Mg4SeTe3 (I-42m, no. 121) | DFT (r2SCAN) | unit-cell parameter a: 6.338 angstrom | c-axis length: 12.64 angstrom | ρ: 3.655 g/cm³ | mean nearest-neighbour (NN) spacing: 2.674 angstrom | shortest Mg–neighbor distance in the first coordination shell: 2.603 angstrom | first-shell Mg bond distance (max.): 2.805 angstrom
PdInBi (P63mc, no. 186) | DFT (r2SCAN) | minimum optical phonon frequency ω_min at the Γ point (imaginary modes negative): 35.82 cm-1
HfZn2Sb (I-4m2) | hybrid DFT (HSE06) | calculated bandgap: 0.00 eV
Pb3SeTe2 (P-3m1) | hybrid DFT (HSE06) | calculated bandgap: 1.03 eV